formula; system; method; remark; ΔETS relative to the clean surface (gas-phase reference for both) [eV]
loss of one O atom from adsorbed RuO2 to the Ru(0001) surface, leaving RuO* and O*, at a CO precoverage of 3.9 per nm²; 1.02 nm² cell; r2SCAN+rVV10//rev-vdW-DF2; "the same calculation in rev-vdW-DF2 missed its lab check on clean surfaces' barriers; the clean surface was searched harder than the layer"; 0.61